Calculated properties

transfer of the cyclic CH2CHCHCHCHCH ligand from adsorbed Ru(cyclo[CH2CHCHCHCHCH])(C6H6) to the Ru(10-15) surface, giving Ru(C6H6)* and cyclo[CH2CHCHCHCHCH]* was studied in optB88-vdW//rev-vdW-DF2 (remark: this method puts whole depositions too far uphill), where its reaction energy relative to isolated adsorbed species, without coadsorbate interactions equals -0.54 eV.
Within ωB97M-V/SMD//B3LYP-D4, the first transition state in the aqueous cleavage of the Ge-O bond of Ge(OH)3-OGe(OH)3 (a cluster model of GeO2) by acid hydrolysis with H3O⁺ (3 further explicit waters, etchant at 1 mol/L, associative path; at this point: Ge-O forms) is found to have a WBI of the Ge–O bond to the leaving group of 0.74, an IAO net charge q(Ge) of the central atom of 1.78 e, an IAO-derived partial atomic charge on the O being displaced of -0.93 e and a Ge-O WBO (bond being formed) of 0.08.
Within CCSD(T)//ωB97X-D3(BJ), the gas-phase ion-pair formation e⁻ + PtOF → PtO⁺ + F⁻ + e⁻ (remark: not checked against measurements; a ground state's spin is unsure) is found to have a thermochemical onset at 0 K of 10.35 eV.
the reaction cyclo[CH2CH2CH2CH2CHCH]* → cyclo[CH2CH2CH2CHCHCH]* + H* on Si-terminated Mo5Si3(110) was studied in harmonic transition-state theory on rev-vdW-DF2 (remark: this method missed its lab check on barriers), where its log10 of the rate constant of the forward reaction in s⁻¹ at 200 °C equals 5.9, its log10 of the rate constant of the forward reaction in s⁻¹ at 300 °C equals 7.0, its log10 of the rate constant of the forward reaction in s⁻¹ at 400 °C equals 7.9, its log10 k_b (s⁻¹ per site, unit coverages) at 300 °C equals 8.1 and its log10 of the reaction probability per incident gas molecule at 300 °C equals 0.0.